DFT results

cubic boron nitride, Be_B-V_N complex, charge +1, spin 1/2, about C3v symmetry, nucleus: B with 4 N at 1.55 to 1.57 Å, 2.57 Å from the atom with the most spin, mean of 3 alike, the higher in isotropic coupling's size of 2 such; r2SCAN on HSE06 geometries (remark: in a test radical the isotropic part was over 25% off the all-electron value); isotropic ¹¹B hyperfine coupling a 3.76 MHz; axial ¹¹B hyperfine coupling b (A∥ = a + 2b) 0.75 MHz
m-zirconium(IV) oxide, La_Zr-Si_Zr complex, charge 0, spin 1/2, about C1 symmetry, nucleus: O with 1 O at 2.13 Å and 3 Zr at 2.19 to 2.27 Å, with the most spin; DD-PBE0 on HSE06 geometries (remark: a lower, rearranged state exists); isotropic ¹⁷O hyperfine coupling a -59.5 MHz; axial ¹⁷O hyperfine coupling b (A∥ = a + 2b) -109 MHz; quadrupole coupling eQVzz/h of ¹⁷O -11.2 MHz; net spin on the atom (in its Voronoi cell) 0.695 electrons
Tl-substituted 3C-SiC (F-43m, 1.56% of the C sublattice, dopant concentration 7.6×10²⁰ cm⁻³), neutral dopants arranged periodically, fixed undoped r2SCAN cell, without spin-orbit interaction; TASK on r2SCAN geometries (remark: not checked against measurements); calculated change in the band gap on doping (between the host-like band edges) 0.102 eV
monoclinic HfO₂(001) surface after amination, with 3.8 bridging NH₂ per nm² and 3.8 bridging OH per nm², band of the N-H stretch of NH bonded to two Hf and Mo (one mode per cell) at the reacting site after the step N-H* + MoO2Cl2 → N-MoO2Cl* + HCl, computational cell 1.1 nm² in area; rev-vdW-DF2 (remark: such values missed their lab check in r2SCAN+rVV10; the product may have lower forms); harmonic wavenumber 3374 cm-1
C-type yttrium sesquioxide, Zr_Y-Oᵢ complex, charge 0, spin 1/2, on the Y site with 6 O at a mean 2.28 Å, about C1 symmetry, nucleus: O with 1 Zr at 2.15 Å and 3 Y at 2.22 to 2.34 Å, 2.51 Å from the atom with the most spin; HSE06 (remark: this charge is never the stable one); principal ¹⁷O hyperfine value (smallest in size) -0.17 MHz; principal ¹⁷O hyperfine value (middle in size) -0.44 MHz; principal ¹⁷O hyperfine value (largest in size) -10.7 MHz; core-polarization part of the isotropic ¹⁷O hyperfine coupling 2.58 MHz
reaction (Cp)* → cyclo[CCHCHCHCH]* + H* on Ni-terminated δ-Ni2Si(100) (axes b < a < c) precovered with 15.3 Si per nm², slab area 1.05 × 10⁻¹⁴ cm² per cell; harmonic transition-state theory on rev-vdW-DF2 (remark: this method missed its lab check on clean surfaces' barriers; the barrier may be too high, as the path starts above the reactants' lowest state); log10 of the backward rate constant in s⁻¹ (300 °C, per site at unit coverages) 0.9
rhombohedral lead zirconate titanate 50/50 (space group R3m, No. 160), point defect Mnᵢ, using elemental reference phases for the atomic chemical potentials; r2SCAN with HSE06 band edges (remark: a lower state may be missing; not checked against measurements); formation energy with Fermi level in mid gap -0.87 eV; most stable charge with Fermi level in mid gap 3 e
second intermediate in the aqueous cleavage of the Si-P bond of SiH2(OH)-PH2 (a cluster model of phosphorus-doped silicon) by water (helped by NH3), 3 further explicit waters, etchant at 1 mol/L, associative path; at this point: with the bond broken and a new group on the center; B3LYP-D4/C-PCM; Si-P distance (bond to the leaving group) 4.104 Å
Al4Sb3As (space group P-43m), Cu on Al's site, an ordered alloy, with the pure elements as reservoirs; r2SCAN+rVV10 with HSE06 band edges + a polaron self-interaction correction (remark: not checked against measurements); formation energy with Fermi level in mid gap 1.79 eV; most stable charge with Fermi level in mid gap -1 e
hydroxylated rutile SnO2(110), with 4.7 terminal OH and 4.7 bridging OH per nm², ordered monolayer of the silanetriol C4H12O3Si (O-H* + R-Si(OH)3 → O-Si(OH)2R* + H2O, R = butyl); rev-vdW-DF2 (remark: this kind of calculation missed its lab check; sensitive to the slab's thickness; the silanes aren't cross-linked; at one density or more, includes a rearrangement of the surface); packing density with the lowest energy per molecule (out of 3.11 and 4.66) 3.11 molecules/nm²
amorphous In-Zn oxide (In:Zn = 5:1), O atom (bonded to 4 In; 3.69 Å from the defect) at two interstitial H from a split H2 (charge 0; as one H on metal and a hydroxyl; the metals nearest to either H are In at 1.8 Å, Zn at 2.3 Å, In at 2.6 Å, In at 2.8 Å and In at 3.2 Å); r2SCAN (remark: such values missed their lab check; a learned potential made the glass); quadrupole coupling C_Q of ¹⁷O 2.68 MHz; field-gradient asymmetry η 0.04
second intermediate in the aqueous cleavage of the Si-N bond of Si(OH)3-NHSi(OH)3 (a cluster model of silicon nitride) by F⁻ with NH4⁺, 3 further explicit waters, etchant at 1 mol/L, its parts already together, associative path; at this point: adduct; B3LYP-D4/C-PCM; Si-N distance (bond to the leaving group) 1.998 Å; Si-F distance (new bond) 1.703 Å; angle between the new bond and the bond to the leaving group 177 degrees
diamond-cubic Ge (space group Fd-3m), Co on Ge's site, at the measured lattice, charge -2, spin 3/2, about Td symmetry, nucleus: Ge with 4 Ge at 2.45 to 2.46 Å, 8.01 Å from the atom with the most spin, mean of 12 alike; HSE06; net spin on the atom (in its Voronoi cell) 0.005 electrons; net s spin on the atom (in its PAW sphere) 0.002 electrons; net p spin on the atom (in its PAW sphere) 0.002 electrons
hexagonal La2O3 (space group P-3m1), Ge on La's site, net spin 1 μB at charge 0 and 0 μB at charge -1, in a metastable form at charge -1; HSE06 (remark: one charge is never the lowest (negative U)); mass-weighted displacement ΔQ between the charge states (0/-1) 4.85 amu^½ Å; largest displacement of an atom between the charge states (0/-1) 0.61 Å
4H-carborundum, B_Si-C_Si complex, 4H polytype, charge 0, C1 symmetry, local vibrational mode: the 4th highest of 5 found about its light atoms, in a phonon gap; r2SCAN (remark: its lab check passed, but had no case like this; further local modes may be missing); harmonic wavenumber 680 cm-1; harmonic wavenumber (¹³C in place of ¹²C at the defect's C) 677 cm-1
gas-phase protolysis Rh(MeCp)(chd) + HBr → Rh(chd)Br + MeCpH, MeCpH: 1-methylcyclopentadiene, chd: 1,3-cyclohexadiene; ωB97M-V//ωB97X-D3(BJ) (remark: this method missed its lab check on activation energies; the saddle lies below the separated products; a lower saddle may exist); activation enthalpy at 298 K (from separated reactants, singlet path) 65.3 kJ/mol